Computed values

Zr8O3N2 [C2/m]; r2SCAN; shear modulus 104 GPa; E-modulus 262 GPa; negative ratio of transverse to axial strain 0.26; mass per unit volume 6.93 g/cm³; bulk modulus under hydrostatic loading 183 GPa; universal elastic anisotropy index 0.09
Ba2LaInSe5 [Cmc21]; r²SCAN+rVV10; elastic stiffness C44 18.5 GPa; elastic stiffness C55 33.1 GPa; elastic stiffness C66 23.7 GPa
MnFeNiSi [F-43m]; r2SCAN; manganese 3d occupation number per atom 5.8; centre of gravity of the occupied Mn 3d states with respect to the Fermi energy -2.62 eV; iron 3d occupation number per atom 7.1; centre of gravity of the occupied Fe 3d states with respect to the Fermi energy -1.83 eV; nickel 3d occupation number per atom 8.8; centre of gravity of the occupied Ni 3d states with respect to the Fermi energy -2.90 eV
KScSn2Cl8 [P-1]; r²SCAN+rVV10; potassium 3p occupation number per atom 6.0; occupied K 3p band centre relative to the VBM -12.05 eV; scandium 3d occupation number per atom 1.5; tin 5s occupation number per atom 1.9; occupied Sn 5s band centre relative to the VBM -4.22 eV; tin 5p occupation number per atom 1.3